DFT results

LAK with a full core hole on r²SCAN geometries predicts that an O atom (neighbours Zn at 2.04 Å (which has 4 O), In at 2.17 Å (5 O), In at 2.18 Å (5 O), In at 2.50 Å (5 O); 2.21 Å from the defect) at an O vacancy (charge +2; the missing O was bonded to 3 In and 1 Zn; nearest metals Zn at 2.1 Å, In at 2.4 Å, In at 2.5 Å, In at 3.0 Å and Zn at 3.7 Å) in indium zinc oxide (amorphous, 2 In per 1 Zn) (1 eV broadening, energy scale calibrated to ZnO's measured peak) (remark: such values missed their lab check; a learned potential made the glass; includes a lasting rearrangement of the glass) has an oxygen K-edge XAS onset (0.25 Mb cross-section threshold) of 530.91 eV, a normalized first moment of the O K-edge XAS spectrum over 528–548 eV of 537.93 eV, a position of the 1st of 3 absorption peaks at the O K edge of 532.1 eV, an energy position of oxygen K-edge XANES peak 2 of 3 of 534.9 eV and an O K-edge absorption peak energy (3rd of 3 peaks) of 538.5 eV. rev-vdW-DF2 predicts that cyclo-CH(O)CHCH2CH2CHCH adsorbed on Ir(100) has a net QTAIM charge on the adsorbate of -0.51 e, a ΔWF on adsorption, 1.19 nm² per adsorbate of -0.96 eV and a top harmonic vibrational frequency of the adsorbed species of 3043 cm-1. r²SCAN predicts that an O atom (bonded to 4 Zn at 1.91 to 2.01 Å) in amorphous In-Ga-Zn oxide (In:Ga:Zn = 5:1:6) (defect-free, quenched sample 6) (remark: such values missed their lab check; a learned potential made the glass) has a NQCC C_Q for ¹⁷O of 1.30 MHz and a η (EFG) of 0.60. r²SCAN+rVV10 gives the reaction O-La(C5H5)2* + H2O → O-La(C5H5)(OH)* + CpH (co-reactant's ligand exchange; following O-H* + LaCp3 → O-La(C5H5)2* + CpH; the grafted La is bonded to one O and two OH of the surface) on hydroxyl-terminated hexagonal La2O3(0001) with a surface OH density of 10.0 nm⁻² (1.20 nm² cell) (remark: not checked against measurements; the reference surface relaxed to a lower form; the surface rearranged as it relaxed) an E_ads before reaction (negative = bound) of -1.03 eV, a ΔE_rxn from the separated reactants to the separated products of 0.20 eV, an E_rxn with the gaseous product still adsorbed, relative to the separated reactants of -0.41 eV and an E_des (product) of 0.62 eV.